DFT results

gas-phase reaction SiH2I2 → SiI2 + H2
functional: ωB97M(2)//PBE0-D3(BJ)
remark: not checked against measurements
heat of reaction, ΔH, at 298 K: 138.4 kJ/mol

gas-phase oxidative addition Rh(MeCp) + H2O → RhH(MeCp)(OH)
functional: PBE0-D3(BJ)//ωB97X-D3(BJ)
remark: the same calculation in ωB97M-V missed its lab check on transition metals' reaction enthalpies
reaction enthalpy ΔHr (298 K): -110.1 kJ/mol

gas-phase reaction AlH2(OMe) → AlH + MeOH
functional: CCSD(T)//PBE0-D3(BJ)
remark: not checked against measurements
ΔrH(298 K): 250.0 kJ/mol

gas-phase reaction MoO2Br2 + SiH3NHSiH3 → MoO(N(SiH3)2)(OH)Br2, second reactant: a molecular model of an imide bridge; surface modeled: silicon nitride
functional: CCSD(T)//ωB97X-D3(BJ)
remark: not checked against measurements
reaction enthalpy ΔHr (298 K): 12.9 kJ/mol

gas-phase silyl group transfer between MoF₆ and Si₂H₆ producing Mo(SiH₃)F₅ and SiH₃F
functional: CCSD(T)//ωB97X-D3(BJ)
remark: not checked against measurements
reaction enthalpy ΔHr (298 K): -60.7 kJ/mol

the gas-phase reaction CH2NH → CHNH + H
functional: r2SCAN+rVV10//PBE0-D3(BJ)
remark: not checked against measurements
heat of reaction, ΔH, at 298 K: 381.5 kJ/mol

gas-phase reaction CH3CH2SH + Si(OH)3(Si(OH)3) → SiH(OH)3 + Si(OH)3(SCH2CH3), second reactant: a molecular model of an oxygen vacancy, which is an Si-Si bond; surface modeled: silica
functional: ωB97M-V//ωB97X-D3(BJ)
remark: not checked against measurements
reaction enthalpy ΔHr (298 K): -83.6 kJ/mol
reaction free energy ΔG at 100 °C and 1 bar: -84.0 kJ/mol
reaction free energy ΔG at 200 °C and 1 bar: -84.2 kJ/mol
reaction free energy ΔG at 300 °C and 1 bar: -84.3 kJ/mol
reaction free energy ΔG at 400 °C and 1 bar: -84.5 kJ/mol

gas-phase reaction SiI3OC(CH3)(CHC(CH3)(O)) → CH3C(O)CHCCH2 + SiI3OH
functional: optB88-vdW//PBE0-D3(BJ)
remark: not checked against measurements
heat of reaction, ΔH, at 298 K: 135.5 kJ/mol

gas-phase reaction Zn(C2H5)(acac) → Zn(C2H5)(CH3) + CH3C(O)CHCO, acac: acetylacetonate
functional: optB88-vdW//PBE0-D3(BJ)
remark: not checked against measurements
heat of reaction, ΔH, at 298 K: 205.4 kJ/mol

gas-phase reaction Si(OMe)3(OiPr) → SiH(OMe)3 + Me2CO
functional: PBE0-D3(BJ)
remark: not checked against measurements
ΔrH(298 K): 171.3 kJ/mol
ΔrS(298 K, 1 bar): 193 J/(mol K)

ligand-exchange pathway from Hf(CH₃O)₄ + BH₃ to HfH(CH₃O)₃ + BH₂OCH₃ in the gas phase
functional: PBE0-D3(BJ)//ωB97X-D3(BJ)
remark: not checked against measurements
reaction enthalpy ΔHr (298 K): 0.6 kJ/mol

gas-phase reaction TiBr4 + H2 → TiHBr3 + HBr
functional: ωB97M(2)//PBE0-D3(BJ)
remark: not checked against measurements
ΔrH(298 K): 179.6 kJ/mol

gas-phase reaction CH3CH2CCH → CH2CCH + CH3
functional: ωB97M-V//PBE0-D3(BJ)
heat of reaction, ΔH, at 298 K: 329.0 kJ/mol

gas-phase reaction Te(NEtMe)2 + H2O → Te(NEtMe)(OH) + HNEtMe
functional: CCSD(T)//PBE0-D3(BJ)
remark: not checked against measurements
ΔrH(298 K): 9.9 kJ/mol

gas-phase reaction C6H5NH2 + Si(O)(OSiH3)2 → Si(OH)(OSiH3)2(NHC6H5), second reactant: a molecular model of a silanone, which is an Si=O; surface modeled: silica
functional: r2SCAN-D4//ωB97X-D3(BJ)
remark: not checked against measurements
reaction enthalpy ΔHr (298 K): -258.4 kJ/mol

gas-phase reaction CH3C(O)CHCCH2 → CH3CO + CH2CCH
functional: rev-vdW-DF2//PBE0-D3(BJ)
remark: not checked against measurements
heat of reaction, ΔH, at 298 K: 314.9 kJ/mol